[r²SCAN] Cu4LiAl [C2/m]: shortest Li nearest-neighbour distance = 2.552 Å, d_max from Li to its first coordination shell = 2.622 Å